* bilayer of α-In2Se3-type In2S3 (fourfold side down) midway between AbBcA BcCaB and AbBcA CaAbC stacking, stacking notation starts at the bottom, capitals mark anions: optB86b-vdW (remark: not checked against measurements; rough, as the gap is nearly or fully closed; a layer's own planes slip at some shifts, so it may keep its form only by symmetry; sensitive to the choice of valence shells) energy relative to AbBcA BcCaB stacking 23.46 meV per unit cell, interlayer distance between facing atomic planes 3.058 Å
* wz-AlN with a cation-site Gd concentration of 16.7%, (0001) film, 0% biaxial strain, one Al40Gd8N48 SQS: LDA (remark: not checked against measurements) longitudinal wave velocity along the c axis at constant electric displacement 8.32 km s⁻¹
* isolated neutral Al–Mn diatomic system, lowest-energy spin-unrestricted solution found: scalar-relativistic r2SCAN ⟨S**2⟩ at r = 0.15 Å 0.00, ⟨S**2⟩ at r = 0.2 Å 0.00, ⟨S**2⟩ at r = 0.25 Å 0.00, ⟨S**2⟩ at r = 0.3 Å 0.00, ⟨S**2⟩ at r = 0.35 Å 0.00, ⟨S**2⟩ at r = 0.4 Å 0.00
* amorphous InGaZnO4 of low density (5.53 g/cm³), H atom (neighbours Zn at 1.69 Å (which has 3 O), Zn at 1.69 Å (3 O); nearest O at 2.74 and 2.88 Å) at an O vacancy holding one H (charge -1; as H on metal; the missing O was bonded to 1 Ga and 3 Zn; nearest metals Zn at 2.0 Å, Ga at 2.2 Å, Zn at 2.5 Å, Zn at 2.5 Å and Zn at 2.7 Å): LAK on r2SCAN geometries (remark: such values missed their lab check, which had only other elements; a learned potential made the glass; it may ionize in a larger cell; metals trap two of the electrons, and in HSE06 such forms are almost never as stable as charge +1) C_Q(²H) 0.068 MHz, η (EFG) 0.31
* amorphous In-Ga-Zn oxide (In:Ga:Zn = 1:2:1), Ga atom (bonded to 4 O; 3.76 Å from the defect) at interstitial H (charge -1; as a hydroxyl; nearest metals In at 2.5 Å, In at 2.6 Å, In at 2.6 Å, Ga at 2.9 Å and In at 3.0 Å): HSE06 on r2SCAN geometries (remark: such values missed their lab check; a learned potential made the glass; it may ionize in a larger cell; metals trap two of the electrons, and in HSE06 such forms are almost never as stable as charge +1; includes a lasting rearrangement of the glass) NQCC C_Q for Ga-71 -12.7 MHz
* Si substituting for Hf at the 180° domain wall on (010) in ferroelectric orthorhombic (Pca2_1) Hf0.5Zr0.5O2, X_2^- mode changes sign across the DW, polar layers unshifted (locally Pbca), [001] layered cation ordering, q = 0, site (0, 0, 0) in the nonpolar reference cell, 1 defect/53 Å² of DW, DW motion by O shifts across the cation plane: HSE06 on r2SCAN+rVV10 geometries (remark: not checked against measurements) energy barrier for the domain wall to step through the defect in the easier direction 0.415 eV, harder-direction activation barrier for a domain-wall step across the defect 0.850 eV, E_a for domain-wall motion past the defect (overall, easy direction) 1.251 eV, maximum cumulative energy rise as the domain wall passes the defect, harder direction 1.264 eV, clean-wall barrier for an equal wall area 0.849 eV
* clean tungsten (110) surface, reaction Mo(cht)(CO)3 → Mo(cht)(CO)2* + CO* (Mo(cht)(CO)3 = tricarbonyl(cycloheptatriene)molybdenum) at a full inhibitor layer of acetic acid (bound by AcOH → C2H3O2* + ½ H2; 7.4 per nm²), less one molecule per cell,, 1.48 nm² surface unit cell: optB88-vdW//r2SCAN+rVV10 (remark: not checked against measurements; a lower path may exist; an unconfirmed saddle) transition-state energy relative to the separated reactants 1.37 eV, ΔE‡ (from the adsorbed state) 2.02 eV, transition-state destabilization by the inhibitor (positive if raised), inhibited minus uninhibited surface at their respective best sites 6.19 eV
* gas-phase reaction SiF(CH3)3 → Si(CH2)(CH3)2 + HF: ωB97M(2)//PBE0-D3(BJ) (remark: the same calculation in ωB97M-V missed its lab check on main-group barriers; the saddle lies below the separated products) ΔH‡_298 (single step) 341.3 kJ mol⁻¹
* elementary step MoO(OH)Cl2* + H* → MoOCl2* + H2O* on Mo(321): optB88-vdW//rev-vdW-DF2 (remark: this method puts whole depositions too far uphill) surface reaction energy ΔE, each adsorbate in its own cell 1.32 eV
* reactant complex of the gas-phase ligand exchange AlH(CH3)2 + AlH3 → AlH2(CH3) + AlH2(CH3), singlet state: r2SCAN-D4//ωB97X-D3(BJ) (remark: not checked against measurements) enthalpy minus the summed enthalpies of the isolated reactants, all at 298 K -157.7 kJ mol⁻¹
* molybdenum cluster (n = 4) on a monolayer WS2 support, no chemical reaction with the support: r2SCAN+rVV10 (remark: this method missed its lab check; the flat form isn't level) energy of the heaped or upright form less the flat-lying form -0.62 eV
* aqueous complex formation ([Mn(H2O)6]^2+ + C6H4O2^2- = [Mn(C6H4O2)(H2O)4] + 2 H2O), ligand, in any protonation state: catecholate: ωB97M-V/SMD//B3LYP-D4 with 12 explicit outer waters (remark: this method missed its lab check; the method's mean absolute error on like measurements is 1.8 log units) log stability constant (log₁₀ K) at 25 °C 11.9, standard reaction Gibbs energy at 25 °C -68.1 kJ mol⁻¹